Simulation summary

rev-vdW-DF2//r2SCAN+rVV10 predicts that the etch step (*O)3SiF + HF(g) → (*O)2SiF2 + *OH (HF breaking the Si-O back bond, with a neighbouring group of the surface as the proton's relay) on α-cristobalite SiO2(101) with 4.9 ≡Si-OH per nm² (one OH per surface Si bearing it) (1.63 nm² surface cell) (remark: r2SCAN+rVV10 missed its lab check on barriers) has an activation barrier (from the adsorbed state) of 1.82 eV, a transition-state energy (relative to the separated reactants) of 1.21 eV and a reverse barrier of 0.85 eV.
DD-PBE0 on HSE06 geometries predicts that a gallium-site vacancy (VGa) in gallium mononitride (charge -1, spin 1, about Cs symmetry, nucleus: Ga with 4 N at 1.86 to 1.99 Å, 3.32 Å from the atom with the most spin, mean of 2 alike) (remark: the isotropic part lacks core polarization) has an isotropic ⁶⁹Ga hyperfine coupling a of -6.18 MHz and an axial ⁶⁹Ga hyperfine coupling b (A∥ = a + 2b) of -0.21 MHz.
DFT (r2SCAN) gives wurtzite AlN with Y on 8.33% of the cation sites, with the dopants filling whole columns along c (stress-free, Al44Y4N48 cell) a longitudinal sound speed along c at open circuit of 10.41 km/s.
rev-vdW-DF2 predicts that SiClI3 adsorbed on Si-terminated ZrSi2(021) (axes c < a < b) (remark: this method missed its lab check on binding energies; some starts fell apart, so it may be short-lived) has a harmonic free energy of adsorption at 10 Pa (200 °C) of 0.36 eV, a harmonic free energy of adsorption at 10 Pa (300 °C) of 0.61 eV and a harmonic free energy of adsorption at 10 Pa (400 °C) of 0.86 eV.
DFT (r2SCAN) predicts that an In atom (neighbours O at 2.07, 2.09, 2.14, 2.24 and 2.28 Å; nearest metal In at 3.23 Å; 2.23 Å from the defect) at an O vacancy holding one H (charge 0; as H on metal; the missing O was bonded to 1 In, 1 Ga and 2 Zn; nearest metals In at 1.7 Å, In at 2.2 Å, In at 2.3 Å, Zn at 2.9 Å and Ga at 3.4 Å) in a-InGaZnO (In:Ga:Zn = 4:2:3) (remark: not checked against measurements; a learned potential made the glass; this method's Ga and In couplings were 30 to 70% too small in two measured radicals; the isotropic part lacks core polarization; this form is never the stable one in HSE06) has an isotropic ¹¹⁵In hyperfine coupling of 50.1 MHz, a principal ¹¹⁵In hyperfine value (smallest in size) of 38.6 MHz, a principal ¹¹⁵In hyperfine value (middle in size) of 41.2 MHz and a principal ¹¹⁵In hyperfine value (largest in size) of 70.5 MHz.
r2SCAN+rVV10 gives the reaction Al-N + H2O → Al-OH + H-N of one molecule with one Al-N bond in amorphous AlN (at one 2.04 Å bond picked for a low transition state, with the attacked Al bonded to 4 N, and the leaving N to 4 Al at angles of 87°, 114° and 116° to the bond, in the product) (remark: a learned potential made the glass; other bonds change too) a distance from the attacked Al to the leaving N of 2.97 Å, a distance from the attacked Al to the molecule's O of 1.81 Å, a distance from the molecule's O to the transferred H of 2.24 Å and a distance from the leaving N to the transferred H of 1.02 Å.
HSE06 on r2SCAN geometries predicts that an O atom (bonded to 1 In, 2 Ga and 1 Zn; 2.67 Å from the defect) at an O vacancy holding two H (charge 0; as two H on metals; the missing O was bonded to 2 In and 1 Ga; nearest metals In at 1.8 Å, Ga at 2.1 Å, In at 2.4 Å, Ga at 3.1 Å and Zn at 3.4 Å) in amorphous In-Ga-Zn oxide (In:Ga:Zn = 3:1:2) (remark: such values missed their lab check; a learned potential made the glass; includes a lasting rearrangement of the glass; the sign means little, as η is near 1) has a quadrupole coupling C_Q of ¹⁷O of -2.50 MHz.
RPBE gives the fcc Ir(111) / L12 Al3Sc(111) junction (stacking from bottom to top, 13:3 coincidence cell, strain ≤ 1.1%, close-packed rows rotated by 16° from one crystal to the next) (remark: the same calculation in r2SCAN missed its lab check; an idealized interface) a work of adhesion (between the lower Ir and the upper Al3Sc) of 3.57 J/m².